Calculated properties

Q: What does r2SCAN on r2SCAN+rVV10 geometries give for an O atom (bonded to C, and to Al of the surface; accepting an H bond from O) of intact adsorbed 2,2,6,6-tetramethyl-3,5-heptanedione (enol) on non-crystalline Al2O3 carrying 7.2 OH per nm² of surface (surface coverage 0.45 nm⁻²) (remark: one small patch, and a learned potential made the glass; the surface is metastable, as it has a lower form)?
A: The Bader charge of O (ground state) is -1.32 e, the Bader charge of O (with the core hole, counting its charge) is -0.79 e and the adsorbate's gain of Bader electrons with the core hole (which overstates the charge transfer) is 0.11.